Computed values

1. complex of 3-fold coordinated F with an adjacent Ti atom in HfO2 at a chemical potential offset Δμ(O) = −4.5 eV: VASP (PBEsol, Makov-Payne) (remark: Fermi level 2 eV below the conduction edge) E_form -1.84 eV